Calculated properties

1. Al₅C₃N [P6₃mc, No. 186], ε_biax = +2% in the (0001) plane, all other strains zero: AK13 mean electronic relative permittivity 6.467, long-wavelength refractive index (mean over directions) 2.543
2. Ca₃La₃AsP₂S₃ [Cm, No. 8]: PBEsol (remark: doubtful) mean electronic relative permittivity 9.698, long-wavelength refractive index (mean over directions) 3.114
3. Sr2AlBiO6 [I4/m]: PBEsol (remark: doubtful) mean electronic relative permittivity 5.149, long-wavelength refractive index (mean over directions) 2.269
4. Cu3PS4 [Pmn21], +1.6% biaxial strain in the (001) plane: r2SCAN+D4 mean electronic relative permittivity 8.639, long-wavelength refractive index (mean over directions) 2.939
5. CsRb₂P [Fm3̄m, No. 225]: SG4 (remark: doubtful) mean electronic relative permittivity 7.384, long-wavelength refractive index (mean over directions) 2.717
6. PbS [P2₁/m, No. 11], under 1.5 GPa pressure: r2SCAN (remark: doubtful) mean electronic relative permittivity 9.230, long-wavelength refractive index (mean over directions) 3.038 [expt.: PbS (Fm-3m) at ambient pressure: refractive index 4.2 (mean over infrared transmission region); PbS (rock-salt, Fm-3m) at ambient pressure: electronic permittivity 18.4]
7. Cs₂Mg₂AsSb [P4mm, No. 99]: PBEsol (remark: doubtful) mean electronic relative permittivity 7.871, mean lattice thermal conductivity at 300 K 1.708 W/(m K), lattice thermal conductivity across the c axis at 300 K 2.269 W/(m K), lattice thermal conductivity along the c axis at 300 K 0.586 W/(m K), mean lattice thermal conductivity at 300 K with a single isotope of each element 1.724 W/(m K), long-wavelength refractive index (mean over directions) 2.805
8. CdZn₇S₅Se₃ [P3m1, No. 156]: PBEsol (remark: doubtful) mean electronic relative permittivity 6.704, mean lattice thermal conductivity at 300 K 6.703 W/(m K), lattice thermal conductivity across the c axis at 300 K 7.627 W/(m K), lattice thermal conductivity along the c axis at 300 K 4.854 W/(m K), mean lattice thermal conductivity at 300 K with a single isotope of each element 6.957 W/(m K), long-wavelength refractive index (mean over directions) 2.589
9. NaBi₂TaO₆ [R3, No. 146], biaxial ε_∥ = +3%, (101̄0) plane: r2SCAN+D3(BJ)-ATM mean electronic relative permittivity 4.842, long-wavelength refractive index (mean over directions) 2.200
10. Cs₂SrZn₂Se₂S₂ [C2/m, No. 12]: PBEsol mean electronic relative permittivity 4.936, long-wavelength refractive index (mean over directions) 2.222
11. Ba₂SrLu₄O₉ [R3, No. 146]: r2SCAN mean electronic relative permittivity 3.925, long-wavelength refractive index (mean over directions) 1.981, birefringence (extraordinary less ordinary index) 0.024
12. CsKAuP [P2₁/m, No. 11]: AK13 mean electronic relative permittivity 4.955, long-wavelength refractive index (mean over directions) 2.226
13. BaYCuS3 [Cmcm], +1.12% shear strain between [001] and [010]: PBEsol (remark: doubtful) mean electronic relative permittivity 7.007, long-wavelength refractive index (mean over directions) 2.647
14. ordered Cd₀.₅Hg₀.₅O [P6₃/mmc, No. 194]: r2SCAN (remark: doubtful) mean electronic relative permittivity 5.061, long-wavelength refractive index (mean over directions) 2.250
15. HfTeH₂ [R3m, No. 160]: PBEsol (remark: doubtful) mean electronic relative permittivity 21.84, long-wavelength refractive index (mean over directions) 4.674
16. Be₃HgS₄ [P4̄3m, No. 215]: PBEsol mean electronic relative permittivity 6.462, mean lattice thermal conductivity at 300 K 10.14 W/(m K), mean lattice thermal conductivity at 300 K with a single isotope of each element 10.29 W/(m K), long-wavelength refractive index (mean over directions) 2.542, birefringence (extraordinary less ordinary index) 0.000
17. Ba₂CaSrTaNbO₉ [P3m1, No. 156]: PBEsol mean electronic relative permittivity 4.411, long-wavelength refractive index (mean over directions) 2.100, birefringence (extraordinary less ordinary index) -0.093
18. Rb2Li4PSb [Pmm2]: PBEsol+D4 (remark: doubtful) mean electronic relative permittivity 6.237, long-wavelength refractive index (mean over directions) 2.497
19. CaMg₃C₆ [Pm, No. 6]: r2SCAN mean electronic relative permittivity 5.378, long-wavelength refractive index (mean over directions) 2.319
20. Be2Zn2Te3Se [Pm]: r2SCAN mean electronic relative permittivity 6.999, long-wavelength refractive index (mean over directions) 2.646
21. RbInSnBr₆ [P312, No. 149]: r2SCAN mean electronic relative permittivity 3.302, long-wavelength refractive index (mean over directions) 1.817
22. Au₂CdZn₃AlGaS₈ [P1, No. 1]: PBEsol (remark: doubtful) mean electronic relative permittivity 7.255, long-wavelength refractive index (mean over directions) 2.693
23. Li₄CuNF₂ [Immm, No. 71]: PBEsol (remark: doubtful) mean electronic relative permittivity 4.731, long-wavelength refractive index (mean over directions) 2.175
24. CsKRb2Ag4Te4 [I4mm]: PBEsol (remark: doubtful) mean electronic relative permittivity 7.144, long-wavelength refractive index (mean over directions) 2.673